First-principles data

Task: estimate the r2SCAN+rVV10 result for γ-disodium tetrafluoroberyllate (Pnma, No. 62).
Answer: bulk modulus 45 GPa

Task: estimate the r2SCAN meta-GGA result for AlFeO$_3$ (R3c, No. 161).
Answer: bulk modulus 232 GPa